Simulation summary

Formula  Symmetry  System  Method  Remark  Result
Zr2As3Se  No. 99  V_As⁰ (5-fold site), simulation box of 24 atoms  DFT-PBEsol  -  density of states N(E) averaged over approximately EF ± 0.4 eV 0.341 states/eV per atom
tantalum niobium carbide TaNbC  No. 156  -  DFT-PBEsol  -  density of states N(E) averaged over approximately EF ± 0.4 eV 0.389 states/eV per atom; Voigt–Reuss–Hill shear modulus 128.0 GPa; Hill Young's modulus EH 328.6 GPa; c11 465.0 GPa; c12 157.5 GPa; c13 137.8 GPa
tantalum niobium tungsten oxide TaNb2WO8  No. 35  -  DFT-r2SCAN  -  density of states N(E) averaged over approximately EF ± 0.4 eV 0.383 states/eV per atom; Voigt–Reuss–Hill shear modulus 87.51 GPa; Hill Young's modulus EH 234.6 GPa
Cd2SSe  R-3m  As substituting for Se, 1 in 7  optB88-vdW  doubtful  density of states N(E) averaged over approximately EF ± 0.4 eV 0.244 states/eV per atom
ThSbTe  P4/nmm  -  AM05  -  density of states N(E) averaged over approximately EF ± 0.4 eV 0.517 states/eV per atom
Al6Co2Ni  P-31m  -  AM05  -  density of states N(E) averaged over approximately EF ± 0.4 eV 0.614 states/eV per atom; DOS spin polarization near EF -13.76 %; highest spin magnetic moment among all atomic sites 0.442 μB
CV2  No. 164  -  rev-vdW-DF2  -  density of states N(E) averaged over approximately EF ± 0.4 eV 0.626 states/eV per atom
GeSi8C3  No. 156  V_Si⁰ (site 8 of 8), simulation box of 36 atoms  DFT-PBEsol  -  density of states N(E) averaged over approximately EF ± 0.4 eV 0.202 states/eV per atom
Ge2SiC  No. 156  Ge_Si⁰ (next to 4 C), simulation box of 32 atoms  GFN1-xTB (tight binding)  -  density of states N(E) averaged over approximately EF ± 0.4 eV 0.163 states/eV per atom
PtSeS  P3m1  Sb substituting for S (site 2 of 3), 16.7% Sb  rev-vdW-DF2  -  density of states N(E) averaged over approximately EF ± 0.4 eV 0.274 states/eV per atom
Ru-Cu-Al compound RuCu2Al3  No. 51  Fe_Al (next to 6 Al, 4 Cu and 4 Ru), site fraction 1/12  DFT-PBEsol  -  density of states N(E) averaged over approximately EF ± 0.4 eV 0.343 states/eV per atom; DOS spin polarization near EF -4.35 %; total spin magnetic moment of the cell 3.091 μB; highest spin magnetic moment among all atomic sites 2.679 μB
Au-Ag-Hg compound AuAgHg2  No. 25  at a (001) biaxial strain of -1.5%, indices referred to the ordered structure's axes  DFT-PBE  -  density of states N(E) averaged over approximately EF ± 0.4 eV 0.300 states/eV per atom
Ni-Cu-Al compound NiCuAl2  No. 8  -  DFT-PBE  -  density of states N(E) averaged over approximately EF ± 0.4 eV 0.264 states/eV per atom; Voigt–Reuss–Hill shear modulus 59.12 GPa; Hill Young's modulus EH 154.7 GPa; Hill-averaged Poisson ratio 0.308
Ta-Nb-Co compound TaNb3Co8  No. 115  -  DFT-PBEsol  -  density of states N(E) averaged over approximately EF ± 0.4 eV 1.445 states/eV per atom
SnGeSe4  P21/c  -  DFT-r2SCAN  -  density of states N(E) averaged over approximately EF ± 0.4 eV 0.194 states/eV per atom
GeSi4C  No. 156  As_Ge, site fraction 1/4  GFN1-xTB (tight binding)  -  density of states N(E) averaged over approximately EF ± 0.4 eV 0.182 states/eV per atom